Computed values

r2SCAN+rVV10 predicts that one Xe atom in amorphous SiO2 (at one cell's bottleneck, in a ring of 8 Si and 8 O atoms, centred 2.06 Å from the nearest atom of the undisturbed glass, closest contact Xe to O 2.79 Å) (remark: a learned potential made the glass) has a diffusion jump length λ of 7.2 Å, a max net atomic shift over the hop (glass atoms only) of 0.6 Å, a migration energy E_m for that individual jump from its shallower side, computed with coarser settings of 1.48 eV and a single-jump E_a from the more stable side (coarser settings) of 2.74 eV. r2SCAN+rVV10 predicts that one H2O molecule in OSG (SiCOH) with two methyl groups per three Si atoms (modeled as Si27C18O45H54) (diffusion bottleneck in a single cell, its center 2.37 Å from the closest atom of the guest-free glass, closest contact d(H···H) = 2.08 Å) (remark: the glass is a bond-switching model; a lower path may be missing) has a diffusion jump length λ of 1.6 Å, a max net atomic shift over the hop (glass atoms only) of 0.6 Å, a migration energy E_m for that individual jump from its shallower side, computed with coarser settings of 0.01 eV and a single-jump E_a from the more stable side (coarser settings) of 0.03 eV. r2SCAN+rVV10 gives one Xe atom in amorphous SiOCN with 11 at.% H (Si40O40N18C10H14 model) (one cell's bottleneck, ring composition 11 Si, 2 C, 2 N, 7 O, center 2.32 Å from the nearest unperturbed host atom, shortest guest–host distance 2.56 Å (Xe–H)) (remark: the glass is a bond-switching model) a diffusion jump length λ of 8.5 Å, a max net atomic shift over the hop (glass atoms only) of 0.1 Å, a migration energy E_m for that individual jump from its shallower side, computed with coarser settings of 1.42 eV and a single-jump E_a from the more stable side (coarser settings) of 1.43 eV. r2SCAN+rVV10 predicts that one Ne atom in amorphous phosphosilicate with a 1:8 phosphorus-to-silicon atom ratio (represented by Si32P4O74) (one amorphous cell, at its Si9P1O10 ring bottleneck, nearest atom 2.15 Å from the center in the gas-free matrix, minimum penetrant–matrix distance Ne–O 2.46 Å) (remark: the glass is a bond-switching model) has a diffusion jump length λ of 4.0 Å, a max net atomic shift over the hop (glass atoms only) of 0.1 Å, a migration energy E_m for that individual jump from its shallower side, computed with coarser settings of 0.25 eV and a single-jump E_a from the more stable side (coarser settings) of 0.43 eV. r2SCAN+rVV10 predicts that one N2 molecule in Si44N62H26 supercell representing amorphous SiN:H with 20 at% H (diffusion bottleneck in a single cell, Si6N6 ring, centred 1.07 Å from the closest atom of the pristine glass, closest contact N···H at 2.14 Å) (remark: the glass is a bond-switching model; for the intact gas, which may also react with the glass) has a diffusion jump length λ of 5.3 Å, a max net atomic shift over the hop (glass atoms only) of 0.9 Å, a migration energy E_m for that individual jump from its shallower side, computed with coarser settings of 1.46 eV and a single-jump E_a from the more stable side (coarser settings) of 3.23 eV.